| Crystal | Space group | Case | Theory | Mean distance from O to 2 Al neighbours (for the defect's O) [Å] |
|---|---|---|---|---|
| wurtzite AlN | P63mc | O on N's site next to Sc on Al's site, charge -1, Cs symmetry | PBEsol at r2SCAN's lattice | 1.784 |